Simulation summary

LDA gives copper thiogallate (CuGaS2) [R-3m] a near-Fermi-level density of states (DOS, window half-width ≈ 0.4 eV) of 0.374 states/eV per atom.
HSE06@PBE gives the (001) surface of BiAsO4 [I41/a] (11.9 Å film) an ionization potential of 8.31 eV.
WC predicts that a sheet of BiSb3Ta4Se16 has a vacuum work function of 5.52 eV.
LDA predicts that a neutral vacancy on the F sublattice in Cd2NF [R-3m] (vs. pure elements, 28 atoms/cell) (remark: doubtful: it includes the strain energy of another functional's geometry) has a defect formation energy of 4.24 eV.
r2SCAN gives C substituting for B in AlB2-type yttrium diboride (doped with 6.25% carbon) a lattice parameter along the a axis of 3.269 Å, a c-axis lattice parameter of 3.871 Å, an average bond length at the dopant site (3 nearest neighbors) of 1.868 Å and a change in cell volume per atom of -1.676 %.
PBE+D3 gives a two-dimensional structure of AsSbSe2Te [R3m] (layer count 3) a calculated minimum vertical band gap of 0.317 eV.
PBE predicts that a neutral vacancy on the Os sublattice in CsOs2O6 (cesium osmium oxide) [I4_1/amd] (vs. pure elements, 36 atoms/cell) (remark: doubtful) has a defect formation energy of 3.57 eV.
PBE+D3(BJ) predicts that ordered GaTe0.5Se0.5 [P-6m2] has a mean atomic volume of 27.2 Å³ per atom.
LDA predicts that Bi substituting for Mg (site 2 of 3) in Mg5ZnO6 (magnesium zinc oxide) [Cmmm] (1-in-10 replacement) (remark: doubtful: it includes the strain energy of another functional's geometry) has a substitutional energy of 8.21 eV.
WC gives the (0001) facet of hexagonal close-packed elemental ruthenium (slab thickness = 17.0 Å) a near-Fermi-level density of states (DOS, window half-width ≈ 0.2 eV) of 0.960 states/eV per atom.
LDA predicts that the (111) surface of L12 MnNi3 [Pm-3m] (6.1 Å film) has a net magnetic moment μ of 1.22 μ_B/atom.
r2SCAN predicts that Pb substituting for Cu in CuAl [P-6m2] (1 in 18) has a near-Fermi-level density of states (DOS, window half-width ≈ 0.4 eV) of 0.306 states/eV per atom.